At the HSE06 hybrid DFT level, Cs2CrBrCl5 in Fmm2 shows a max abs(m) in Cr atomic spheres of 2.47 μB, a max abs(m) in Br atomic spheres of 0.22 μB and a max abs(m) in Cl atomic spheres of 0.17 μB.
According to r2SCAN meta-GGA, Mo3Zn2N in P4132 has a bulk modulus B of 242 GPa.